DFT results

Task: estimate the r2SCAN result for LaBiAl2O6 [Imm2, orthorhombic].
Answer: electronic contribution to the dielectric constant 4.96, frequency of the lowest-lying optic mode at the zone centre 47 1/cm, maximum zone-center phonon frequency with LO-TO splitting 769 1/cm and mean polar phonon frequency 67 1/cm

Task: estimate the r2SCAN result for Zr32C31 [Pm-3m, cubic].
Answer: width of the photon-energy interval showing hyperbolic behaviour 0.00 eV, chroma 6, L* value 72.2, red–green coordinate a* 0.00, CIELAB yellow-blue coordinate b* 6 and lowest principal plasma energy 2.23 eV

Task: estimate the r2SCANh result for Hf3SnO8 [P2, monoclinic] (remark: without LO-TO splitting).
Answer: highest phonon wavenumber at q = 0 (without LO–TO splitting) 785 1/cm

Task: estimate the r2SCAN result for monoclinic perovskite bismuth scandate (111).
Answer: ionization potential 5.52 eV

Q: What does r2SCAN give for Sc2OSe2 [C2/m, monoclinic]?
A: The ΔHf is -2.56 eV per atom.

Q: What does r2SCAN give for BaAl2O(BO3)2 [R32]?
A: The shear modulus of elasticity is 29 GPa and the Young modulus is 80 GPa.

Q: What does r2SCAN+U give for CaFeV(P2O7)2 [P1]?
A: The ΔHf is -2.56 eV per atom.

Task: estimate the r2SCAN's bands fitted to HSE06's (with spin-orbit coupling) result for zinc oxide [F-43m, cubic].
Answer: SOC-included HSE06 gap of the input bands 2.36 eV

Q: What does r2SCAN give for Cu2MgSiTeSe3 [Cm, monoclinic]?
A: The B0 is 62 GPa.

Task: estimate the r2SCAN+rVV10 result for Bi2Ge3O9 [P6_3/m, hexagonal].
Answer: density ρ 6.31 g/cm3, energy relative to competing phases 36 meV/atom and cohesive energy (E_coh) 4.76 eV per atom

Task: estimate the Boltzmann equation in r2SCAN result for ordered Hg0.25Zn0.75Te [I-42m, tetragonal] (temperature: 300).
Answer: orientation-averaged phonon thermal conductivity at room temperature from r²SCAN Boltzmann transport calculations 2.79 W/(m K), lowest directional κL at room temperature (r2SCAN) 2.64 W/(m K), lattice thermal conductivity anisotropy ratio κ_max/κ_min at room temperature (BTE, r2SCAN) 1.09, mean relative spectral width of the phonon modes at room temperature from Boltzmann transport theory at the r²SCAN level 1.68 % and fraction of the phonon thermal conductivity carried by interband tunneling at room temperature (r2SCAN BTE) 3.05 %

Task: estimate the HSE06 result for LiZnF3 [R3c, rhombohedral].
Answer: computed direct band gap 7.03 eV